Simulation summary

LDA gives CuBiBr2I2 (P2/m, #10) (at 1.5 GPa) (remark: doubtful: the gap is so narrow that the bands may be inverted) a hole eff. mass (directional harmonic avg.) of 0.678 m_0.
PBE predicts that Cu2InAlO4 (copper indium aluminum oxide) (C2/m, #12) (+0.5% uniaxial strain along [100]) (remark: doubtful) has a hole eff. mass (directional harmonic avg.) of 3.017 m_0.